{"compound": "cleavage of SiH3CH3* into SiH2CH3* + H* on a TaSi2(10-12) slab terminated by Si and pre-covered by 7.9 CH3O per nm²", "system": "A = 1.53 nm²", "method": "harmonic transition-state theory on rev-vdW-DF2", "remark": "this method missed its lab check on clean surfaces' barriers; the surface itself rearranges; the layer rearranges into a lower form than its reference; an adsorbed state may be short-lived; it may split as it lands; the layer has a lower arrangement that the search missed; counts from the reactant's rearranged layer; the top may be too high, as its layer is in a higher form than the reactant's; the search may have missed a lower arrangement of the layer; may include a further rebuilding of the surface; the barrier may be far too high, as the top wasn't joined to the reactant; no saddle, as the path falls straight to the products", "log10 of the forward rate coefficient in s⁻¹ at 200 °C": 6.4, "log10 of the forward rate coefficient in s⁻¹ at 300 °C": 7.0, "log10 of the forward rate coefficient in s⁻¹ at 400 °C": 7.4}
{"compound": "Al(111) with 8.2 H per nm² on its terrace", "system": "etch step *AlH2 + *H → AlH3(g) (the Al is an adatom, and takes H from the terrace), 1.10 nm² cell", "method": "RPBE//r²SCAN+rVV10", "remark": "not checked against measurements; includes a rearrangement of the surface", "ΔEr for forming the adsorbed products, before they desorb [eV]": -0.29, "product desorption energy [eV]": 0.34}
{"compound": "Ga_Si defect near the interface of SiO2 with the polar faces of GaN", "system": "1.3 Å from the N-face GaN (000-1) interface (interface 2) into the amorphous SiO2, bonded to 1 N + 3 O", "method": "DFT (r2SCAN)", "remark": "one site in one model; involves a charge at which the stack's own anions bond to each other; the same calculation in HSE06 missed its lab check", "effective correlation energy U_eff at charge state 0 [eV]": -0.55}
{"compound": "Cl substituting for Ni at the coincidence interface of Si-terminated NiSi2(111) with Si-terminated 3C-SiC(111)", "system": "one solute atom per 1.13 nm², matched at 9:13 surface cells, rotated by 13.9°, SiC strained by 2.9% and 2.9%", "method": "DFT (PBEsol)", "remark": "the same calculation in r2SCAN missed its lab check; an idealized interface, with no sites tried inside the SiC; the conductor would break within itself first; includes a transfer of charge that parted faces wouldn't have", "Rice-Wang ΔW_sep per solute, solute retained on the cleaved SiC surface (< 0 embrittling) [eV]": -3.74}
{"compound": "dehydrated a-SiO2 surface carrying free OH groups (1.4 per nm²) alongside strained, exposed Si atoms", "system": "C atom (bonded to H, 2 C and Mo; one of 12 alike) of intact adsorbed Mo(C6H6)2, coverage = 0.69/nm2", "method": "r²SCAN on r²SCAN+rVV10 geometries", "remark": "one small patch, and a learned potential made the glass; the surface is metastable, as it has a lower form", "net Bader charge of the carbon atom in the ground state [e]": -0.09, "Bader atomic charge q(C) in the core-hole final state, hole charge counted [e]": -1.28, "ΔN_Bader of the adsorbate (core-hole state minus ground state, overestimates charge transfer)": 0.18, "range of initial-state C 1s core-level shifts among like atoms (max − min) [eV]": 0.45}
{"compound": "Ge(100)-(2×1):F with one F on each dimer atom", "system": "etch step (*Ge)2GeF2 + Br(g) → (*Ge)GeBrF2 + *Ge• (Br• breaking the Ge-Ge back bond; once the site has reacted with 1 F2), cell area 1.28 nm²", "method": "rev-vdW-DF2//r²SCAN+rVV10", "remark": "not checked against measurements; without the halogen atom's spin-orbit coupling", "ΔE_rxn (separated reactants → product, most favourable site found) [eV]": -1.60}
{"compound": "CCCHC(O)CO* dissociation into CCCHCO* and CO* on Rh(100)", "method": "r²SCAN+rVV10//rev-vdW-DF2", "remark": "the same calculation in rev-vdW-DF2 missed its lab check", "ETS − EIS, with the adsorbed reactant as initial state [eV]": 0.23}
{"compound": "otherwise clean GaSb(110)", "system": "reaction C2H5* + H* → C2H6(g) (recombinative desorption) at two bonded surface atoms (Ga-C2H5 and Sb-H), 1.58 nm² cell", "method": "r²SCAN+rVV10", "ΔE_ZPE of activation [eV]": -0.04, "change in the reaction energy on including ZPE, with the products fully separated [eV]": 0.09}